compound, symmetry, system, method, remark, minimum hydrogen ion kinetic energy to reach the recoil threshold for any stable defect [eV], minimum helium ion kinetic energy to reach the recoil threshold for any stable defect [eV], minimum boron ion kinetic energy to reach the recoil threshold for any stable defect [eV], minimum fluorine ion kinetic energy to reach the recoil threshold for any stable defect [eV], minimum argon ion kinetic energy to reach the recoil threshold for any stable defect [eV], minimum arsenic ion kinetic energy to reach the recoil threshold for any stable defect [eV]
cubic Si, Fd-3m, "recoil event initiated on the silicon sublattice, primary knock-on atom with 4 bonds to Si, directed along [-0.6 1 -0.49], 18° from head-on with a bonded neighbor, aimed 0.7 Å wide of the Si atom 2.2 Å ahead, 144-atom system at 0 K", r2SCAN molecular dynamics, "not checked against measurements; may be too low, as the damage wasn't relaxed; from the kinematics of one head-on collision with a free atom", 102, 31.4, 17.1, 14.2, 14.1, 17.3
Si3N4, -, "recoil event initiated on the nitrogen sublattice, β-Si3N4 lattice, recoil atom on a C3 axis with 3 Si nearest neighbors, 182-atom box at 0 K, launched along [-0.01 0.26 -0.26 -1], 64° off head-on with a bonded neighbor, launch line missing the N atom 2.4 Å ahead by 1.5 Å", r2SCAN molecular dynamics, not checked against measurements; from the kinematics of one head-on collision with a free atom, 65.5, 23.7, 16.7, 16.8, 21.3, 30.9